| compound | symmetry | theory | E$_{form}$ [eV per atom] | experiment |
|---|---|---|---|---|
| perovskite MnTiO$_{3}$ | - | r²SCAN+U | -2.79 | MnTiO3 (trigonal, R-3): formation enthalpy = -1358 kJ/mol, or -2.815 eV/atom (298 K) |
| Cu2CdGeS4 | I-42m | HSE06 hybrid DFT | -0.54 | - |
| α-LiSiON | - | r2SCAN meta-GGA | -2.04 | - |
| Li$_{2}$MnSnSe$_{4}$ | No. 7 | r2SCAN meta-GGA | -0.97 | - |
| ScHf$_{5}$ | No. 189 | r2SCAN meta-GGA | -0.01 | - |
| SrYScTe$_{4}$ | No. 62 | r²SCAN+rVV10 | -1.70 | - |
| AgCu2(O2)(SO4)2 | P-1 | r²SCAN+U | -1.06 | - |
| KTa$_{3}$S$_{6}$ | No. 189 | r2SCAN meta-GGA | -1.38 | - |